DFT results

When TiO2:Ge (rutile, 1 Ge_Ti in 16 f.u.) (stress-free, space group Fmmm, the ideal rutile cell's axes a ≤ b) is calculated with PBEsol on r²SCAN+rVV10 geometries (remark: not checked against measurements), the a-axis Born effective charge averaged over the Ti atoms is 6.12 e, the average Born dynamical charge of Ti along b is 6.12 e, the mean titanium Born dynamical charge along c is 7.51 e, the a-axis Born effective charge averaged over the Ge atoms is 5.20 e, the average Born dynamical charge of Ge along b is 5.20 e and the mean germanium Born dynamical charge along c is 5.14 e.
When a (111) superlattice composed of the perovskites SrTiO3 and BaTiO3 (2 and 2 cation planes in turn, stress-free, space group Cm, pseudocubic axes a ≤ b ≤ c) is calculated with PBEsol on r²SCAN+rVV10 geometries (remark: not checked against measurements), the a-axis Born effective charge averaged over the Ti atoms is 6.73 e, the average Born dynamical charge of Ti along b is 6.70 e, the mean titanium Born dynamical charge along c is 6.61 e, the a-axis Born effective charge averaged over the O atoms is -3.14 e, the average Born dynamical charge of O along b is -3.13 e and the mean oxygen Born dynamical charge along c is -3.10 e.
When a coherent periodic TiO2/GeO2 multilayer in the anatase structure with (001)-oriented layers (3 and 1 cation planes in turn, stress-free, space group P-4m2, the ideal anatase cell's axes a ≤ b) is calculated with PBEsol on r²SCAN+rVV10 geometries (remark: not checked against measurements), the a-axis Born effective charge averaged over the Ti atoms is 6.34 e, the average Born dynamical charge of Ti along b is 6.34 e, the mean titanium Born dynamical charge along c is 5.31 e, the a-axis Born effective charge averaged over the Ge atoms is 4.24 e, the average Born dynamical charge of Ge along b is 4.24 e and the mean germanium Born dynamical charge along c is 4.68 e.
When anatase TiO2 ((001) film at -1% biaxial strain, space group I41/amd, the ideal anatase cell's axes a ≤ b) is calculated with PBEsol on r²SCAN+rVV10 geometries (remark: not checked against measurements), the a-axis Born effective charge averaged over the Ti atoms is 6.57 e, the average Born dynamical charge of Ti along b is 6.57 e, the mean titanium Born dynamical charge along c is 5.65 e, the a-axis Born effective charge averaged over the O atoms is -3.29 e, the average Born dynamical charge of O along b is -3.29 e and the mean oxygen Born dynamical charge along c is -2.83 e.
We ran PBEsol on r²SCAN+rVV10 geometries on perovskite SrTiO3 with 1 Sr replaced by La and 1 Ti by Al in a supercell of 4 formula units (lowest arrangement found, (001) film at +1% biaxial strain, space group P1, pseudocubic axes a ≤ b) (remark: not checked against measurements; for one orientation of the dopants) and found that its a-axis Born effective charge averaged over the Ti atoms is 6.49 e, its average Born dynamical charge of Ti along b is 6.32 e, its mean titanium Born dynamical charge along c is 6.57 e, its a-axis Born effective charge averaged over the Al atoms is 3.90 e, its average Born dynamical charge of Al along b is 3.93 e and its mean aluminum Born dynamical charge along c is 3.98 e.
When a perovskite CaTiO3 supercell of 8 formula units with 2 Ca replaced by La and another 1 Ca removed (lowest arrangement found, stress-free, space group Pmm2, pseudocubic axes a ≤ b ≤ c) is calculated with PBEsol on r²SCAN+rVV10 geometries (remark: not checked against measurements), the a-axis Born effective charge averaged over the Ti atoms is 6.45 e, the average Born dynamical charge of Ti along b is 6.84 e, the mean titanium Born dynamical charge along c is 6.00 e, the a-axis Born effective charge averaged over the O atoms is -3.00 e, the average Born dynamical charge of O along b is -3.14 e and the mean oxygen Born dynamical charge along c is -2.90 e.
When anatase TiO2 with 3 Ga_Ti + 1 Ga_i per 16 f.u. (lowest arrangement found, stress-free, space group P1, the ideal anatase cell's axes a ≤ b) is calculated with PBEsol on r²SCAN+rVV10 geometries (remark: not checked against measurements), the a-axis Born effective charge averaged over the Ti atoms is 6.05 e, the average Born dynamical charge of Ti along b is 6.07 e, the mean titanium Born dynamical charge along c is 5.38 e, the a-axis Born effective charge averaged over the Ga atoms is 3.70 e, the average Born dynamical charge of Ga along b is 3.57 e and the mean gallium Born dynamical charge along c is 3.65 e.
We ran PBEsol on r²SCAN+rVV10 geometries on rutile-type TiO2 with 1 Gd and 1 Ta substituted on the Ti sublattice per 8-formula-unit cell (lowest arrangement found, stress-free, space group P1, the ideal rutile cell's axes a ≤ b) (remark: not checked against measurements) and found that its a-axis Born effective charge averaged over the Ti atoms is 5.63 e, its average Born dynamical charge of Ti along b is 5.58 e, its mean titanium Born dynamical charge along c is 6.78 e, its a-axis Born effective charge averaged over the Gd atoms is 4.35 e, its average Born dynamical charge of Gd along b is 4.35 e and its mean gadolinium Born dynamical charge along c is 5.31 e.
We ran PBEsol on r²SCAN+rVV10 geometries on Ruddlesden-Popper Sr3Ti2O7 with 1 Sr replaced by K and 1 Ti replaced by Ta per 2 formula units (lowest arrangement found, stress-free, space group Amm2, the ideal Ruddlesden-Popper cell's axes a ≤ b) (remark: not checked against measurements) and found that its a-axis Born effective charge averaged over the Ti atoms is 6.87 e, its average Born dynamical charge of Ti along b is 6.87 e, its mean titanium Born dynamical charge along c is 5.48 e, its a-axis Born effective charge averaged over the Ta atoms is 8.01 e, its average Born dynamical charge of Ta along b is 8.01 e and its mean tantalum Born dynamical charge along c is 6.46 e.
We ran PBEsol on r²SCAN+rVV10 geometries on perovskite SrTiO3:Hf (1 Hf_Ti per 4 f.u.) ((001) film at +2% biaxial strain, space group P1, pseudocubic axes a ≤ b) (remark: not checked against measurements; for one orientation of the dopants) and found that its a-axis Born effective charge averaged over the Ti atoms is 5.91 e, its average Born dynamical charge of Ti along b is 5.91 e, its mean titanium Born dynamical charge along c is 6.65 e, its a-axis Born effective charge averaged over the O atoms is -2.86 e, its average Born dynamical charge of O along b is -2.87 e and its mean oxygen Born dynamical charge along c is -3.03 e.
We ran PBEsol on r²SCAN+rVV10 geometries on a rutile TiO2/GeO2 (001) superlattice (3 and 1 cation planes in turn, stress-free, space group Amm2, the ideal rutile cell's axes a ≤ b) (remark: not checked against measurements) and found that its a-axis Born effective charge averaged over the Ti atoms is 5.81 e, its average Born dynamical charge of Ti along b is 5.81 e, its mean titanium Born dynamical charge along c is 7.10 e, its a-axis Born effective charge averaged over the Ge atoms is 4.78 e, its average Born dynamical charge of Ge along b is 4.78 e and its mean germanium Born dynamical charge along c is 5.35 e.
We ran PBEsol on r²SCAN+rVV10 geometries on perovskite SrTiO3:Cd (1 Cd_Sr per 4 f.u.) (stress-free, space group Cm, pseudocubic axes a ≤ b ≤ c) (remark: not checked against measurements) and found that its a-axis Born effective charge averaged over the Ti atoms is 6.92 e, its average Born dynamical charge of Ti along b is 7.22 e, its mean titanium Born dynamical charge along c is 6.86 e, its a-axis Born effective charge averaged over the O atoms is -3.14 e, its average Born dynamical charge of O along b is -3.27 e and its mean oxygen Born dynamical charge along c is -3.14 e.